First-principles data

GaIn3S3Se (Pm), -2% isotropic strain within the (001) plane
functional: r2SCAN meta-GGA
wavenumber of the lowest-lying optical phonon at the Brillouin zone centre (negative if imaginary): 44.77 cm⁻¹

BaSr3In4N4 (barium strontium indium nitride) (I4mm)
functional: SG4
density of states within about 0.4 eV of the Fermi energy: 0.205 states/eV per atom
formation energy referenced to the P4/nmm phases of SrInN and BaInN: 13.01 meV/atom

Ca2Tl3Al intermetallic (Cm)
functional: BEEF-vdW
density of states within about 0.2 eV of the Fermi energy: 0.510 states/eV per atom

Ga2S3 (gallium sulfide) (Imm2)
functional: DFT (PBEsol)
calculated smallest direct gap: 1.498 eV
experimental value: Ga2S3 (Cc): band gap 3.2 eV